Computed values

formula; space group; system; method; remark; result; experimental value
WRuNiSi3; R3m; -; MACE-MPA-0 (machine-learned potential); -; "arithmetic mean of the Voigt and Reuss shear moduli 36.24 GPa; Young's modulus (Voigt–Reuss–Hill average) 101.1 GPa; elastic stiffness constant C11 189.2 GPa; elastic stiffness constant C12 133.2 GPa; elastic stiffness constant C13 139.6 GPa; elastic stiffness constant C33 267.4 GPa"; -
MnFe2MgN; P4/mmm; -; optB86b-vdW+SOC; -; magnetization M 1.35 μB per atom; -
Sc2ZrCo3; P4/mmm; -; r²SCAN; -; magnetization M 0.23 μB per atom; -
ZrSnSe4; P2_1/m; ultrathin sheet, 2 monolayers; TASK; -; electron affinity (EA) 4.94 eV; -
BaPbCl4; P4/mmm; (101) facet, film 12.2 angstroms in thickness; r²SCAN; -; ionization energy 7.26 eV; -
La5P4Sb; C2/m; (100) surface, 6.2 Å film; vdW-DF-cx; doubtful: it includes the strain energy of another functional's geometry; surface energy γ 1.65 J/m2; -
Mg2NF; I4_1/amd; (110) facet, film 5.9 angstroms in thickness; PBEsol; -; electron affinity (EA) 3.19 eV; -
PdNi2Zn3; -; slab model of the (110) surface, thickness of about 8 Å, with substitution of the outermost Ni by Mn; PBEsol; doubtful; density of electronic states g(E) within roughly 0.2 eV on either side of the Fermi level 0.626 states/eV per atom; -
TiSn2; Fddd; neutral Sn vacancy (4-fold site), 36-atom cell, Ti-rich; r2SCAN+SOC; doubtful: it includes the strain energy of another functional's geometry; E_form 1.59 eV; -
Al5P2AsSb2; Imm2; (100) facet, film 4.1 angstroms in thickness; HSE06; -; computed Eg 2.56 eV; -
NaScBi2O6; R3; -; r²SCAN; -; "lattice parameter a 5.604 Å; lattice constant c 15.48 Å"; -
La2YScO6; P2_1/c; (010) facet, film 11.8 angstroms in thickness; PBEsol; -; surface energy γ 1.06 J/m2; -
In8P5Sb3; Pm; neutral Sb_In (site 6 of 8), 32-site supercell, all Δμ = 0 relative to the elemental phases; r2SCAN+rVV10; -; E_form 1.85 eV; -
AcSCl; F-43m; (110) facet, film 17.2 angstroms in thickness; HISS; -; computed direct band gap 4.568 eV; -
Ti3MnFe2; P4/mmm; neutral V_Ti (next to 8 Fe), 24-site supercell, all Δμ = 0 relative to the elemental phases; r²SCAN; doubtful; E_form 4.02 eV; -
RuFeIr3; C2/m; -; r²SCAN; -; magnetization M 0.57 μB per atom; -
HfNbWC3; P3m1; Sc_Hf, substitution level 1/4; PBEsol; -; density of electronic states g(E) within roughly 0.4 eV on either side of the Fermi level 0.283 states/eV per atom; -
Al4PAs3; P3m1; -; PBEsol; without LO-TO splitting; top zone-centre optical mode 429 1/cm; -
TlCuBiCl6; C2; (100) facet, film 3.5 angstroms in thickness; r2SCAN+rVV10; -; magnetization M 0.11 μB per atom; -
Mg3Hf2TaN6; C2/m; (100) facet, film 6.6 angstroms in thickness; r2SCAN+SOC; doubtful: it includes the strain energy of another functional's geometry; surface energy γ 1.36 J/m2; -
InAlPSb; Cc; -; HSE06; -; V/N 27.0 Å³/atom; -
Na5LiAs2; C2/m; -; PET-MAD-S 1.6 (machine-learned potential); -; V/N 23.6 Å³/atom; -
V2Mn3CoSi2; R3m; -; PET-OMat-S (machine-learned potential); -; "arithmetic mean of the Voigt and Reuss shear moduli 131.7 GPa; Young's modulus (Voigt–Reuss–Hill average) 331.3 GPa; elastic stiffness constant C11 406.9 GPa; elastic stiffness constant C12 140.8 GPa; elastic stiffness constant C13 137.0 GPa; elastic stiffness constant C33 410.1 GPa"; -
Pt2CuAl2; P4/mbm; Au_Pt, substitution level 1/12; MACE-MPA-0 (machine-learned potential); -; substitutional energy 1.37 eV; -
coloradoite (mercury(II) telluride); -; Sb_Hg, substitution level 1/16; HSE06; -; "computed max. energy gap near EF 0.489 eV; computed energy separation between the highest filled and lowest empty states 0.000 eV"; undoped HgTe (F-43m): band gap = 0.0 eV (300 K)
MgTi3C; Pm-3m; Pb_Mg, substitution level 1/7; r2SCAN+SOC; -; density of electronic states g(E) within roughly 0.4 eV on either side of the Fermi level 0.587 states/eV per atom; -
MnAl; -; (100) film, about 8 Å thick (on the ordered crystal's own axes), with Ga for the outermost Al; PBEsol+DMFT; -; "largest local d moment surviving at long times in the paramagnet 2.946 μ_B; largest instantaneous d-electron local moment 3.248 μ_B"; -
wolframite-type GaTaO4; P2/c; -; LDA; doubtful: it includes the strain energy of another functional's geometry; formation energy from the elements -2.83 eV atom⁻¹; -
HfZr3Nb; P-1; (010) facet, film 14.0 angstroms in thickness; PBEsol; -; density of electronic states g(E) within roughly 0.2 eV on either side of the Fermi level 1.354 states/eV per atom; -
ZrTiB4; P6/mmm; (11-20) facet, film 7.7 angstroms in thickness; HSE12s; -; computed Eg 0.00 eV; -
Ta3W2; I4/mmm; neutral H_i, 25-atom simulation cell, W-rich chemical potentials; LAK; doubtful: it includes the strain energy of another functional's geometry; E_form -0.27 eV; -
Ti5ReMo2; Pmm2; -; r²SCAN; -; V/N 16.1 Å³/atom; -